Q: What does DD-RSH-CAM give for Pb on Cd's site in zinc-blende CdS [F-43m]?
A: The Pb–S nearest-neighbour bond length for charge +2 is 2.50 angstrom, the off-centre displacement of the Pb atom at charge +2 is 0.01 angstrom, the Pb–S nearest-neighbour bond length for charge +1 is 2.65 angstrom and the off-centre displacement of the Pb atom at charge +1 is 0.02 angstrom.